DFT-PBEsol gives NiCoY2O6 (space group R-3) (remark: doubtful: the moment doesn't fit the electron count, so bands are partly filled on this k-mesh) a density of states within about 0.4 eV of the Fermi energy of 0.569 states/eV per atom, a spin polarisation near the Fermi level of -13.56 % and a highest spin moment of any atom of 0.594 μB. DFT-HSE06 gives the point defect Ga_Ta in cubic TaKO3 (substituted fraction x = 1/8) (remark: doubtful: the moment doesn't fit the electron count, so bands are partly filled on this k-mesh) a theoretical maximum bandgap in the neighbourhood of the Fermi energy of 2.998 eV, a theoretical energy of the lowest unoccupied state relative to the highest occupied state of 0.000 eV, a total spin moment per cell of 0.500 μB and a highest spin moment of any atom of 0.080 μB. When undoped TaKO3 (perovskite, Pm-3m) is measured, the band gap is 3.6 eV.